DFT results

TlAuCl4 (space group P4/mcc) | r2SCAN+rVV10 | min ω_opt(Γ) -11 cm^-1 | highest zone-centre phonon wavenumber with the longitudinal-optical (LO) correction 357 cm^-1
RuAsP (space group P21/c) | r2SCAN+rVV10 | min ω_opt(Γ) 109 cm^-1 | highest zone-centre phonon wavenumber with the longitudinal-optical (LO) correction 448 cm^-1 | average frequency of the IR-active modes 245 cm^-1
NaAu4Al4 (space group I422, No. 97) | PBEsol | min ω_opt(Γ) 38 cm^-1 | highest Γ-point phonon frequency without LO–TO splitting 387 cm^-1 | ν(Na) for oscillation in unison with its own images 84 cm^-1
rubidium hexafluoroarsenate (space group R-3, No. 148) | r2SCAN+rVV10 | min ω_opt(Γ) 86 cm^-1 | highest zone-centre phonon wavenumber with the longitudinal-optical (LO) correction 733 cm^-1
Tl2HgBr4 (space group P4/mmm, No. 123) | r2SCAN+rVV10 | min ω_opt(Γ) 18 cm^-1 | highest zone-centre phonon wavenumber with the longitudinal-optical (LO) correction 209 cm^-1 | average frequency of the IR-active modes 35 cm^-1
trisodium vanadate (space group Pmn21, No. 31) | r2SCAN+rVV10 | min ω_opt(Γ) 88 cm^-1 | highest zone-centre phonon wavenumber with the longitudinal-optical (LO) correction 908 cm^-1
KScS2 (space group R-3m, No. 166) | r2SCAN+rVV10 | min ω_opt(Γ) 123 cm^-1 | highest zone-centre phonon wavenumber with the longitudinal-optical (LO) correction 380 cm^-1
Cs3Sc3Zr2S10 (space group Cm, No. 8) | r2SCAN+rVV10 | min ω_opt(Γ) 41 cm^-1 | highest zone-centre phonon wavenumber with the longitudinal-optical (LO) correction 376 cm^-1
CuC4N3 (space group P1, No. 1) | r2SCAN+D4 | min ω_opt(Γ) 43 cm^-1 | highest zone-centre phonon wavenumber with the longitudinal-optical (LO) correction 2280 cm^-1
KSbS2 (space group C2/c, No. 15) | r2SCAN+rVV10 | min ω_opt(Γ) 52 cm^-1 | highest zone-centre phonon wavenumber with the longitudinal-optical (LO) correction 346 cm^-1
Ba2H2ICl (space group P4mm) | r2SCAN+rVV10 | min ω_opt(Γ) 63 cm^-1 | highest zone-centre phonon wavenumber with the longitudinal-optical (LO) correction 975 cm^-1 | average frequency of the IR-active modes 101 cm^-1
gallium monoiodide (space group Cmcm, No. 63) | r2SCAN+rVV10 | min ω_opt(Γ) 14 cm^-1 | highest zone-centre phonon wavenumber with the longitudinal-optical (LO) correction 130 cm^-1
sodium cadmium phosphate (space group Pnma, No. 62) | r2SCAN+rVV10 | min ω_opt(Γ) 66 cm^-1 | highest zone-centre phonon wavenumber with the longitudinal-optical (LO) correction 1134 cm^-1
K2PdSb2 (space group Cmcm, No. 63) | r2SCAN+rVV10 | min ω_opt(Γ) 33 cm^-1 | highest zone-centre phonon wavenumber with the longitudinal-optical (LO) correction 233 cm^-1
ZrSeS2 (space group P21/m, No. 11) | r2SCAN+rVV10 | min ω_opt(Γ) 65 cm^-1 | highest zone-centre phonon wavenumber with the longitudinal-optical (LO) correction 423 cm^-1
Zn3F7 (space group Pmmm, No. 47) | r2SCAN+rVV10 | min ω_opt(Γ) 41 cm^-1 | highest Γ-point phonon frequency without LO–TO splitting 622 cm^-1
CsCdAuSe2 (space group Cmme, No. 67) | r2SCAN+rVV10 | min ω_opt(Γ) 38 cm^-1 | highest zone-centre phonon wavenumber with the longitudinal-optical (LO) correction 238 cm^-1
LiVB4 (space group P6/mmm) | r2SCAN | min ω_opt(Γ) 269 cm^-1 | highest Γ-point phonon frequency without LO–TO splitting 939 cm^-1
thorium nitride chloride (space group P4/nmm, No. 129) | r2SCAN+D4 | min ω_opt(Γ) 97 cm^-1 | highest zone-centre phonon wavenumber with the longitudinal-optical (LO) correction 636 cm^-1 | minimum principal static dielectric constant ε_s,min 11.88
TlPd2Se3 (space group R-3m) | r2SCAN+rVV10 | min ω_opt(Γ) 43 cm^-1 | highest zone-centre phonon wavenumber with the longitudinal-optical (LO) correction 246 cm^-1
Ga2SnSiS6 (space group P1, No. 1) | r2SCAN+rVV10 | min ω_opt(Γ) 70 cm^-1 | highest zone-centre phonon wavenumber with the longitudinal-optical (LO) correction 591 cm^-1 | average frequency of the IR-active modes 115 cm^-1
Na2HgSe2 (space group Ibam, No. 72) | r2SCAN+rVV10 | min ω_opt(Γ) 18 cm^-1 | highest zone-centre phonon wavenumber with the longitudinal-optical (LO) correction 224 cm^-1
NaLiF2 (space group P-4m2) | r2SCAN+rVV10 | min ω_opt(Γ) 154 cm^-1 | highest zone-centre phonon wavenumber with the longitudinal-optical (LO) correction 585 cm^-1
TlIO3 (space group R3m) | r2SCAN+rVV10 | min ω_opt(Γ) 48 cm^-1 | highest zone-centre phonon wavenumber with the longitudinal-optical (LO) correction 782 cm^-1
tetragonal BiOBr (space group P4/nmm) | r2SCAN+rVV10 | min ω_opt(Γ) 62 cm^-1 | highest zone-centre phonon wavenumber with the longitudinal-optical (LO) correction 526 cm^-1 | minimum principal static dielectric constant ε_s,min 9.00
Ag2InAlTe4 (space group I-4) | r2SCAN+rVV10 | min ω_opt(Γ) 27 cm^-1 | highest zone-centre phonon wavenumber with the longitudinal-optical (LO) correction 315 cm^-1
CdZn2PBr3 (space group Pm) | r2SCAN+rVV10 | min ω_opt(Γ) 38 cm^-1 | highest zone-centre phonon wavenumber with the longitudinal-optical (LO) correction 415 cm^-1
InPS4 (space group I-4) | r2SCAN+rVV10 | min ω_opt(Γ) 88 cm^-1 | highest zone-centre phonon wavenumber with the longitudinal-optical (LO) correction 578 cm^-1 | average frequency of the IR-active modes 126 cm^-1
LiH2SeI (space group Pmma) | r2SCAN+rVV10 | min ω_opt(Γ) 43 cm^-1 | highest zone-centre phonon wavenumber with the longitudinal-optical (LO) correction 2313 cm^-1
rubidium tribromide (space group R-3m, No. 166) | r2SCAN+rVV10 | min ω_opt(Γ) 60 cm^-1 | highest zone-centre phonon wavenumber with the longitudinal-optical (LO) correction 239 cm^-1
potassium difluoroiodate (space group Pca21, No. 29) | r2SCAN+rVV10 | min ω_opt(Γ) -12 cm^-1 | highest zone-centre phonon wavenumber with the longitudinal-optical (LO) correction 849 cm^-1
Au3NbSe4 (space group P-43m, No. 215) | r2SCAN+rVV10 | min ω_opt(Γ) 27 cm^-1 | highest zone-centre phonon wavenumber with the longitudinal-optical (LO) correction 266 cm^-1